{"compound": "O vacancy in a sandwich of monoclinic HfO2(010) between TiN(001) electrodes", "system": "monoclinic HfO2 region, 6.9 Å away from the last atomic plane of the electrode at interface 1, bonded to 4×Hf, 9.4×10¹³ cm⁻²", "method": "HSE", "remark": "one site in one model", "charge state at the electrode's Fermi level [e]": 0.00, "number of Bader electrons that the electrode gains from the defect": 0.00, "shortest distance across the vacancy, Hf-Hf [Å]": 3.29}